{"formula": "HfO2:Y (Pca2₁, 6.25% cation-site substitution, 1.56% of O sites vacant for charge balance)", "case": "(001) film, 0% biaxial strain, Hf30Y2O63 SQS cell, single domain, axis 1 = long axis, axis 3 ∥ P (fluorite reference)", "xc": "LDA", "remark": "not checked against measurements", "e33 piezoelectric coefficient [C m⁻²]": -1.40, "e31 piezoelectric coefficient [C m⁻²]": -1.02, "e32 piezoelectric coefficient [C m⁻²]": -1.30, "e15 piezoelectric coefficient [C m⁻²]": -0.11, "e24 piezoelectric coefficient [C m⁻²]": 0.68}